Simulation summary

## tetragonal AsMnNi6 [P4/mmm]
r2SCAN+rVV10 results
volume: 11.1 Å³/atom